Fe5GaPb2 intermetallic [I4/mmm]
functional: GGA-PBEsol
density: 10.83 g/cm3
average nearest-neighbour interatomic distance: 2.730 Å
a-axis length: 5.554 Å
cell length c: 7.588 Å
⟨dNN⟩ (Pb site, 8-fold coordination): 2.730 Å